First-principles data

## TaV3Ga2C2 in P3m1
DFT (r2SCAN) results
average Bader charge of Ta: 1.24 e
average Bader charge of V: 1.24 e
average Bader charge of Ga: -0.64 e
average Bader charge of C: -1.84 e